## an N vacancy near the interface of Si3N4 on the polar faces of GaN, 3.3 Å into the GaN from interface 2, the N face, (000-1), of GaN against Si3N4, at a site bonded to 4 Ga
HISS results
remark: one site in one model; shallow levels aren't counted
stable charge state at the VBM of GaN: 3 e
equilibrium charge state with EF at the conduction band edge of GaN: -1 e

## Σ13 (510)[001] symmetric tilt grain boundary in diamond-cubic Ge
HSE06 results
remark: not checked against measurements; may depend on the cell's size
work of separation per unit area: 1.72 J m-2

## Pb solute occupying a host-atom site in the Σ5 (310)/[001] symmetric tilt GB of fcc Cu, Pb boundary coverage Γ = 1/(0.20 nm²), extension normal to the boundary at 0 K with the in-plane lattice clamped, bicrystal with 40 sites, least width 3.6 Å and 12 Å between adjacent boundaries
r2SCAN results
remark: not checked against measurements; usually a few % past an instability
ideal tensile strength (ITS, max. normal stress): 11.0 GPa

## gallium monophosphide (GaP), Ga_{i}, charge 0, spin 1/2, about Cs symmetry, nucleus: Ga with 3 P at 2.38 to 2.62 Å and 4 Ga at 2.67 to 2.76 Å, part of the defect, 2.67 Å from the atom with the most spin
DD-PBE0 on HSE06 geometries results
remark: this charge is never the stable one; the state is in doubt; the isotropic part lacks core polarization
Fermi contact term for ⁶⁹Ga: 55.2 MHz
dipolar hyperfine coupling T(⁶⁹Ga) (A∥ = A_iso + 2T): 16.2 MHz